r²SCAN predicts that Cu2CdSiSe4 (I-42m) (remark: signs depend on the cell's orientation) has an ionic part of the EO coefficient r41 of 0.53 pm/V and an ionic part of the EO coefficient r63 of 0.29 pm/V. r²SCAN predicts that Bi2Cu2O2SeS (P4mm) (remark: signs depend on the cell's orientation) has an ionic part of the EO coefficient r33 of 4.46 pm/V, an ionic part of the EO coefficient r13 of 1.87 pm/V and an ionic part of the EO coefficient r51 of 1.14 pm/V. r2SCAN and r2SCAN+rVV10 predicts that ZnGaAlTe3Se (P1) (remark: signs depend on the cell's orientation) has an ionic part of the EO coefficient r63 of 0.26 pm/V, an ionic part of the EO coefficient r41 of 0.17 pm/V, an ionic part of the EO coefficient r52 of 0.16 pm/V, an ionic part of the EO coefficient r23 of 0.31 pm/V, an ionic part of the EO coefficient r42 of -0.13 pm/V and an ionic part of the EO coefficient r43 of 0.21 pm/V. r²SCAN gives Ba3SrN2F2 (Cm) (remark: signs depend on the cell's orientation) an ionic part of the EO coefficient r42 of 13.0 pm/V, an ionic part of the EO coefficient r33 of -7.26 pm/V, an ionic part of the EO coefficient r23 of 6.12 pm/V, an ionic part of the EO coefficient r21 of -5.73 pm/V, an ionic part of the EO coefficient r62 of -3.83 pm/V and an ionic part of the EO coefficient r53 of -2.84 pm/V. r2SCAN and r2SCAN+rVV10 gives Se2F (P1) (remark: signs depend on the cell's orientation) an ionic part of the EO coefficient r13 of -17.0 pm/V, an ionic part of the EO coefficient r11 of 13.6 pm/V, an ionic part of the EO coefficient r53 of 10.3 pm/V, an ionic part of the EO coefficient r31 of 8.78 pm/V, an ionic part of the EO coefficient r51 of -6.69 pm/V and an ionic part of the EO coefficient r12 of -4.53 pm/V. r2SCAN and r2SCAN+rVV10 gives beta-SeO2 (remark: signs depend on the cell's orientation) an ionic part of the EO coefficient r33 of 6.84 pm/V, an ionic part of the EO coefficient r51 of 7.68 pm/V, an ionic part of the EO coefficient r13 of 2.07 pm/V, an ionic part of the EO coefficient r42 of 1.62 pm/V and an ionic part of the EO coefficient r23 of -0.91 pm/V. r²SCAN predicts that SbO2 (Pna21) (remark: signs depend on the cell's orientation) has an ionic part of the EO coefficient r51 of -1.51 pm/V, an ionic part of the EO coefficient r23 of 1.25 pm/V, an ionic part of the EO coefficient r33 of 1.14 pm/V, an ionic part of the EO coefficient r42 of 0.36 pm/V and an ionic part of the EO coefficient r13 of 0.13 pm/V. r²SCAN gives Ca2LaNbO6 (R3) (remark: signs depend on the cell's orientation) an ionic part of the EO coefficient r33 of 10.4 pm/V, an ionic part of the EO coefficient r51 of 2.33 pm/V, an ionic part of the EO coefficient r22 of -1.44 pm/V, an ionic part of the EO coefficient r13 of 1.66 pm/V, an ionic part of the EO coefficient r11 of 1.03 pm/V and an ionic part of the EO coefficient r41 of 1.00 pm/V. r²SCAN gives LaInO3 (P63cm) (remark: signs depend on the cell's orientation) an ionic part of the EO coefficient r33 of -1.30 pm/V, an ionic part of the EO coefficient r13 of 0.40 pm/V and an ionic part of the EO coefficient r51 of 0.20 pm/V. r2SCAN and r2SCAN+rVV10 gives Al2Si2O5(OH)4 (P1) (remark: signs depend on the cell's orientation) an ionic part of the EO coefficient r33 of -2.42 pm/V, an ionic part of the EO coefficient r13 of -0.34 pm/V, an ionic part of the EO coefficient r52 of -0.26 pm/V, an ionic part of the EO coefficient r62 of -0.13 pm/V, an ionic part of the EO coefficient r53 of 0.21 pm/V and an ionic part of the EO coefficient r63 of -0.12 pm/V. r²SCAN predicts that Zn2Sn2AsP3 (C2) (remark: signs depend on the cell's orientation) has an ionic part of the EO coefficient r12 of 0.59 pm/V, an ionic part of the EO coefficient r61 of 0.64 pm/V, an ionic part of the EO coefficient r32 of -0.46 pm/V, an ionic part of the EO coefficient r43 of -0.43 pm/V, an ionic part of the EO coefficient r41 of -0.32 pm/V and an ionic part of the EO coefficient r52 of -0.39 pm/V. r2SCAN and r2SCAN+rVV10 predicts that CdIn4P4Se (R3m) (remark: signs depend on the cell's orientation) has an ionic part of the EO coefficient r33 of 0.85 pm/V, an ionic part of the EO coefficient r22 of -0.58 pm/V, an ionic part of the EO coefficient r51 of -0.28 pm/V and an ionic part of the EO coefficient r13 of -0.34 pm/V. r²SCAN gives LaZrF7 (P21) (remark: signs depend on the cell's orientation) an ionic part of the EO coefficient r22 of -0.58 pm/V, an ionic part of the EO coefficient r32 of -0.30 pm/V, an ionic part of the EO coefficient r52 of -0.18 pm/V, an ionic part of the EO coefficient r43 of -0.19 pm/V, an ionic part of the EO coefficient r61 of -0.10 pm/V and an ionic part of the EO coefficient r63 of 0.01 pm/V. r²SCAN gives TiP2S6 (Fdd2) (remark: signs depend on the cell's orientation) an ionic part of the EO coefficient r23 of 4.16 pm/V, an ionic part of the EO coefficient r33 of -4.91 pm/V, an ionic part of the EO coefficient r42 of 2.77 pm/V, an ionic part of the EO coefficient r13 of 3.98 pm/V and an ionic part of the EO coefficient r51 of 1.25 pm/V. r²SCAN predicts that CaAlSiN3 (P21) (remark: signs depend on the cell's orientation) has an ionic part of the EO coefficient r22 of 0.45 pm/V, an ionic part of the EO coefficient r12 of 0.63 pm/V, an ionic part of the EO coefficient r61 of 0.50 pm/V, an ionic part of the EO coefficient r52 of 0.05 pm/V, an ionic part of the EO coefficient r41 of 0.05 pm/V and an ionic part of the EO coefficient r43 of 0.10 pm/V. r2SCAN and r2SCAN+rVV10 predicts that Mg3TeSe2 (Cc) (remark: signs depend on the cell's orientation) has an ionic part of the EO coefficient r33 of -0.64 pm/V, an ionic part of the EO coefficient r11 of 0.46 pm/V, an ionic part of the EO coefficient r62 of -0.51 pm/V, an ionic part of the EO coefficient r21 of -0.52 pm/V, an ionic part of the EO coefficient r42 of 0.32 pm/V and an ionic part of the EO coefficient r51 of 0.34 pm/V.